r2SCAN+rVV10 run on Ba2OFAt (space group C2/m), Na substituting for Ba (5-fold site), 1 in 12 finished: net spin moment of the cell = 1 μB, largest spin moment on one atom = 0.472 μB
PET-OMat-S (machine-learned potential) run on Ce4Pd8CuPtGa6 (space group No. 121) finished: transverse speed of sound in a polycrystal = 1.448 km/s, elastic Debye temperature = 182.9 K
mTASK run on MgS2 (space group Pa-3), (001) surface, 15.2 Å film finished: electron affinity = 2.1 eV
DFT-HSE06 run on Hf4MoGe3 (space group No. 15), Zn_Ge (next to 2 Ge and 8 Hf), substituted fraction x = 1/12 (remark: doubtful: it includes the strain energy of another functional's geometry) finished: substitution energy = 1.2 eV
DFT-PBEsol run on ordered Zr0.75Ti0.25Ni2 (space group No. 71) finished: density of states within about 0.4 eV of the Fermi level = 0.868 states/eV per atom
DFT-PBEsol run on BaCu2InS4 (space group No. 121), neutral V_Ba, 32-atom supercell (remark: doubtful: the average over energy may be far from the value at the Fermi level itself, and can even change the other way) finished: density of states within about 0.4 eV of the Fermi level = 0.428 states/eV per atom
r2SCAN+rVV10 run on Hf3TaS2Se6 (space group P2/m) finished: density of states within about 0.4 eV of the Fermi level = 0.285 states/eV per atom
DFT-r2SCAN run on Pb2SnSTe2 (space group No. 164), N_S, substituted fraction x = 1/4 finished: substitution energy = 3.4 eV
DFT-HSE06 run on NaLiSeO4 (space group No. 82) finished: volume = 15 Å³/atom
DFT (LDA) run on WMoSSe3 (space group Pm), sheet, 2 layers (remark: doubtful) finished: electron affinity = 4.6 eV
DFT-r2SCAN run on Ca8As5S (space group I-4), neutral Ca vacancy (site 1 of 2), 28-atom cell finished: density of states within about 0.4 eV of the Fermi level = 0.011 states/eV per atom
DFT-PBEsol run on Pt3Ge2 (space group No. 63) finished: density of states within about 0.4 eV of the Fermi level = 0.384 states/eV per atom
DFT-r2SCAN run on Ba2GaAl (space group R3m), neutral Ga vacancy, 28-atom cell finished: density of states within about 0.4 eV of the Fermi level = 0.848 states/eV per atom
DFT-r2SCAN run on La2ZnCd2Ga2 (space group No. 8) finished: density = 7.105 g/cm³, mean distance to the nearest neighbour = 2.844 Å, lattice constant a = 10.98 Å, lattice constant b = 4.629 Å, lattice constant c = 6.908 Å, β of the conventional cell = 109.6 °
DFT-r2SCAN run on MgYPt2 (space group No. 225) finished: computed band gap = 0.0 eV
PET-MAD-S 1.6 (machine-learned potential) run on Au2Ag6Sb (space group Immm) finished: shear modulus (Hill average) = 19.18 GPa, Young's modulus (Hill average) = 53.81 GPa, Poisson's ratio (Hill average) = 0.403, longitudinal speed of sound in a polycrystal = 3.185 km/s, transverse speed of sound in a polycrystal = 1.285 km/s, elastic Debye temperature = 163.9 K
DFT-r2SCAN run on Y3GeTe2 (space group No. 164), neutral H_i, pure-element reservoirs, 24-atom supercell finished: formation energy = 0.1 eV
SCAN+rVV10 run on HfSnTaSe6 (space group No. 146) finished: density of states within about 0.4 eV of the Fermi level = 0.226 states/eV per atom, energy of mixing from Hf2TaSe6 and Sn2TaSe6 in the R-3 structure = 4.776 meV/atom
r2SCAN+rVV10 run on Pb2HgS2I2 (space group No. 12), neutral Pb_Hg, 35-atom supercell finished: mean outward shift of the defect site's first shell of neighbours = 0.393 Å, largest shift of a host atom = 0.395 Å
DFT-r2SCAN run on ordered Hf0.5Ti1.5C (space group No. 164) finished: density of states within about 0.4 eV of the Fermi level = 0.736 states/eV per atom
DFT-PBEsol run on TiMoN (space group No. 129) finished: density of states within about 0.2 eV of the Fermi level = 0.609 states/eV per atom, shear modulus (Hill average) = 125.8 GPa, Young's modulus (Hill average) = 325.5 GPa, elastic constant C11 = 437.1 GPa, elastic constant C12 = 116.7 GPa, elastic constant C13 = 201.0 GPa
HSE06+D3(BJ) run on laitakarite (Bi4Se3), Be_Bi (3-fold site), substituted fraction x = 1/16 (remark: doubtful: it includes the strain energy of another functional's geometry) finished: substitution energy = 2.3 eV
PET-MAD-S 1.6 (machine-learned potential) run on ZrIrAs(11-20) surface (space group No. 187), 8.7 Å thick film finished: surface energy = 1.6 J/m2
OFR2 run on Y2Cr2C3 (space group No. 12), P_C (3-fold site), substituted fraction x = 1/12 finished: density of states within about 0.4 eV of the Fermi level = 0.628 states/eV per atom